First-principles data

Within r2SCAN, Al3InNP3 (Cm, #8) is found to have a mean distance from In to its nearest neighbour of 2.282 Å and a mean distance from Al to its nearest neighbour of 2.037 Å.